Simulation summary

Cd2 P2 Sr2 Te1 (R-3m, no. 166)
functional: r2SCAN+rVV10
ΔHf: -1.10 eV/atom

MgH2 (I41/amd)
functional: DFT-HSE06
ΔHf: -0.19 eV/atom
expt.: MgH2 (P42/mnm): formation enthalpy -75.3 kJ/mol (298.15 K)

Co2O2(SO4)·3H2O (Cc, no. 9)
functional: r2SCAN+rVV10
ΔHf: -1.20 eV/atom

Lu-Hg compound LuHg2 (P6/mmm, no. 191)
functional: DFT-r2SCAN
ΔHf: -0.37 eV/atom

As1 Cs2 Fe2 P1 (P4mm, no. 99)
functional: DFT-r2SCAN
ΔHf: -0.39 eV/atom

K4Na3Tl2Lu9O18 (C2/m)
functional: r2SCANh
ΔHf: -2.93 eV/atom

BaCaSe2 (R-3m)
functional: DFT-PBE
ΔHf: -2.02 eV/atom

copper magnesium hafnium oxide Cu3Mg4HfO12 (Im-3, no. 204)
functional: DFT-PBEsol
ΔHf: -1.56 eV/atom

Br3 Cr1 I4 Mn2 (R-3m, no. 166)
functional: r2SCAN+rVV10
ΔHf: -0.72 eV/atom

FeHfTa2O8 (P2)
functional: DFT-PBE
ΔHf: -2.67 eV/atom

KCuMn2O6 (C2/m)
functional: r2SCAN+U
ΔHf: -1.66 eV/atom

Cs2PtBr6 (P-3m1)
functional: r2SCAN+rVV10
ΔHf: -1.19 eV/atom

potassium calcium iodide KCaI3 (Cmcm, no. 63)
functional: r2SCAN+rVV10
ΔHf: -1.80 eV/atom

Sc-Os-Ir compound Sc2OsIr (Fm-3m, no. 225)
functional: DFT-r2SCAN
ΔHf: -0.77 eV/atom

Cl2 N2 S3 (P21, no. 4)
functional: r2SCAN+D4
ΔHf: 0.16 eV/atom

TlIn3Te6 (Pm)
functional: DFT-r2SCAN
ΔHf: -0.29 eV/atom

Ge1 Mg12 Mn2 O16 (I4/mmm, no. 139)
functional: r2SCAN+U
ΔHf: -2.78 eV/atom

Ag1 In1 Po2 (I-42d, no. 122)
functional: DFT-HSE06
ΔHf: -0.25 eV/atom

lithium copper mercury chloride LiCuHgCl4 (I-4, no. 82)
functional: DFT-r2SCAN
ΔHf: -1.06 eV/atom

sodium niobium oxide NaNb2O4 (Pnnm, no. 58)
functional: DFT-r2SCAN
ΔHf: -2.55 eV/atom

orthorhombic K3SbS4
functional: DFT-PBE
ΔHf: -0.90 eV/atom

iron oxide Fe11O16 (C2, no. 5)
functional: r2SCAN+U
ΔHf: -1.64 eV/atom

cesium barium telluride Cs2Ba8Te9 (R-3m, no. 166)
functional: r2SCAN+rVV10
ΔHf: -1.94 eV/atom

thulium ruthenium silicide TmRu3Si2 (P6/mmm, no. 191)
functional: DFT-r2SCAN
ΔHf: -0.68 eV/atom